{"compound": "MoHfCN", "space_group": "P3m1", "method": "r²SCAN", "calculated bandgap [eV]": 0.0}